First-principles data

Compound & Functional & r(Ta–Cl) of the reacting bond in the first reactant [Å] & MBO of the reacting Ta–Cl bond in reactant 1 & q(Ta) (Hirshfeld, reactant 1) [e] & Length of the H-H bond of the second reactant that undergoes reaction [Å] & H-H Mayer bond order (reacting bond, second reactant) \\
\hline
reaction of TaH(CH₃)₃Cl with H₂ to form TaH₂(CH₃)₃ and HCl in the gas phase & ωB97X-D3(BJ) & 2.30 & 1.09 & 0.65 & 0.76 & 1.00 \\